Simulation summary

| Compound | Space group | Case | Method | WF [eV] |
|---|---|---|---|---|
| Ca2BiRu2O7 | Cmc21 | (310) surface | r2SCAN+rVV10 | 3.63 |